Simulation summary

Crystal; Symmetry; Functional; Inverse range of the screening [Å⁻¹]
monoclinic ZnGa2SnAs2P2; C2, No. 5; a fit to the RPA's screening (on r2SCAN's bands); 1.21
double perovskite Cs2LiLuCl6; -; a fit to the RPA's screening (on r2SCAN's bands); 1.29
ScSBr; Pmmn; a fit to the RPA's screening (on r2SCAN's bands); 1.23
rhombohedral ordered Sr0.5Ca0.5HfO3; R3, No. 146; a fit to the RPA's screening (on r2SCAN's bands); 1.45